Task: estimate the OFR2 result for W2GaC (space group R3m, #160).
Answer: calculated energy gap 0.0 eV

Q: What does HSE06 give for RbMgBiBr6 (space group P312) (on the lattice of CsMgBiBr6)?
A: The calculated energy gap is 4.3 eV.

Q: What does LDA give for Y2CS (space group R3m, #160) (-0.75% biaxial strain in the (11-20) plane)?
A: The calculated energy gap is 0.2 eV.

Q: What does HSE06 give for MgZnSn (space group P63/mmc, #194)?
A: The calculated energy gap is 0.0 eV.

Task: estimate the BEEF-vdW result for W3RhAl4 (space group Cmmm, #65).
Answer: calculated energy gap 0.0 eV

Q: What does HSE06 give for Rb3CuI2 (space group Immm, #71) (+1.5% biaxial strain in the (001) plane, other dimensions held)?
A: The calculated energy gap is 2.7 eV.

Q: What does LMBJ give for HfGe3O8 (space group C2/m, #12)?
A: The calculated energy gap is 4.1 eV.

Task: estimate the HSE06 result for La2SeO5 (space group Aem2, #39) (at 8 GPa).
Answer: calculated energy gap 4.3 eV

Task: estimate the HSE06 result for YCo2Ni2Sn (space group Cmmm, #65).
Answer: calculated energy gap 0.0 eV

Q: What does PBEsol+D3 give for Mg2AlGa3O8 (space group R-3m, #166) (+1.5% shear strain between [11-20] and [1-100])?
A: The calculated energy gap is 3.4 eV.

Q: What does r2SCAN give for ScGaAlN3 (space group Imm2, #44)?
A: The calculated energy gap is 2.1 eV.

Task: estimate the LDA result for In3Al2P2As3 (space group R3m, #160) (-1% biaxial strain in the (0001) plane).
Answer: calculated energy gap 0.3 eV